Formula  System  Functional  Remark  Isotropic hyperfine parameter a(⁶⁹Ga) [MHz]  Anisotropic part (A∥ − a_iso)/2 of the ⁶⁹Ga hyperfine interaction [MHz]
GaN  Ga-site Li paired with Ga-site Ca, charge -2, spin 1/2, about Cs symmetry, nucleus: Ga with 4 N at 1.90 to 1.96 Å, 1.9 Å from the atom with the most spin, mean of 2 alike  HSE06 hybrid DFT  the isotropic part lacks core polarization  -105  -1.40
beta-Ga2O3  Ga-site Li paired with Ga-site Be, charge -2, spin 1/2, on the Ga site with 4 O at a mean 1.84 Å and the Ga site with 6 O at a mean 2.00 Å, about C1 symmetry, nucleus: Ga with 4 O at 1.82 to 1.86 Å, 3.57 Å from the atom with the most spin  DD-PBE0 on HSE06 geometries  the isotropic part lacks core polarization  -7.40  0.38